DFT results

Compound, Space group, Theory, C44 [GPa], C55 [GPa], C66 [GPa]
HoRhGe, Pnma, r2SCAN meta-GGA, 77.5, 58.8, 68.9